DFT results

| crystal | symmetry | case | functional | remark | result |
|---|---|---|---|---|---|
| Ir₅Cu | P4/mmm, #123 | - | PBEsol | - | D(E) averaged from about 0.2 eV below to about 0.2 eV above E_F 0.925 states/eV per atom; G_Hill 184.3 GPa; VRH Young's modulus 465.7 GPa; C11 630.7 GPa; C12 174.8 GPa; C13 231.5 GPa |
| Ta₂Si₃C₅ | P3m1, #156 | -1.5% uniaxial strain along [0001] | PBEsol | - | D(E) averaged from about 0.2 eV below to about 0.2 eV above E_F 0.288 states/eV per atom; E_strain 2.853 meV/atom; uniaxial tensile stress (negative in compression) -5.278 GPa |
| ScPt2Al | P63/mmc | - | WC | - | D(E) averaged from about 0.2 eV below to about 0.2 eV above E_F 0.609 states/eV per atom |
| Mo₂PtNi | P4/mmm, #123 | - | r2SCAN+rVV10 | doubtful | D(E) averaged from about 0.2 eV below to about 0.2 eV above E_F 0.849 states/eV per atom; average v_F 3.130 10⁵ m/s |